First-principles data

Q: What does r2SCAN meta-GGA give for Zr₅ZnGe₃ in P6₃/mcm, hexagonal?
A: The formation energy per atom is -0.76 eV atom⁻¹.

Task: estimate the r2SCAN meta-GGA result for Sr₂YIrO₆ in Fm-3m, cubic.
Answer: formation energy per atom -2.57 eV atom⁻¹

Q: What does r2SCAN meta-GGA give for Cd3PtO2(BO3)2 in C2/m?
A: The formation energy per atom is -1.66 eV atom⁻¹.

Task: estimate the r2SCAN+rVV10 result for RbKTcBr₆ in P-31c, trigonal.
Answer: formation energy per atom -1.19 eV atom⁻¹